Task: estimate the r2SCAN on r2SCAN+rVV10 geometries result for a surface Cu atom (bonded to 9 Cu, and to N of the adsorbate; 0.2 Å above the adsorbate-free surface's top heavy atom) beside the adsorbed product of the step NMe2* → MeN=CH2* + H* (earlier: NMe2 is adsorbed alone) on bare Cu(111) (coverage 1.14 per nm²) (remark: the product may have lower forms).
Answer: ground-state partial charge on Cu from Bader analysis 0.18 e and Bader charge on Cu in the core-hole state, including the charge of the hole 0.67 e

Task: estimate the r2SCAN result for vacancy-mediated migration of Cu in orthorhombic iridium monosilicide (space group No. 62) (Si-substitutional, in a pair with V_Si, axes chosen so that c > a > b).
Answer: net Bader charge of the Cu atom in the transition state 0.13 e, m_Cu at the TS 0 μB, transition-state relaxation volume -1.2 Å³, shortest Cu–Si separation in the transition-state geometry 2.26 Å and shortest Cu–Ir separation in the transition-state geometry 2.48 Å